First-principles data

BaIn2O4 (space group No. 227), neutral vacancy on the oxygen sublattice (V_O), 28-site supercell, all Δμ = 0 relative to the elemental phases by hybrid DFT (HSE06) (remark: doubtful: it includes the strain energy of another functional's geometry) -> defect formation energy 3.95 eV